crystal, case, theory, remark, result
c-Si, "Sn_Si–Se_Si pair, net charge 0 e", r2SCAN, such values missed their lab check; one k-point can split like atoms by about 0.3 eV; the frozen core may make Si's shifts 10 to 20% too large, "initial-state Si 2p binding-energy shift from the perfect crystal (mean over 3 atoms 3.2 Å from the defect's centre, the lower in value of 2 sorts there) 0.10 eV; initial-state Si 2p binding-energy shift from the perfect crystal (mean over 3 atoms 3.2 Å from the defect's centre, the higher in value of 2 sorts there) 0.44 eV; initial-state Si 2p binding-energy shift from the perfect crystal (mean over 2 atoms 4.0 Å from the defect's centre) 0.09 eV; initial-state Si 2p binding-energy shift from the perfect crystal (mean over 6 atoms 4.9 Å from the defect's centre) 0.09 eV"
4H-SiC, "v_C defect, 4H host, defect of charge -2 at the C site having 4 Si atoms 1.89 Å away", r2SCAN, such values missed their lab check; the frozen core may make Si's shifts 10 to 20% too large, initial-state Si 2p binding-energy shift from the perfect crystal (one atom 1.2 Å from the defect's centre) -0.93 eV; initial-state Si 2p binding-energy shift from the perfect crystal (one atom 1.8 Å from the defect's centre) -1.33 eV; initial-state Si 2p binding-energy shift from the perfect crystal (mean over 2 atoms 1.9 Å from the defect's centre) -1.37 eV; initial-state Si 2p binding-energy shift from the perfect crystal (one atom 3.2 Å from the defect's centre) -0.92 eV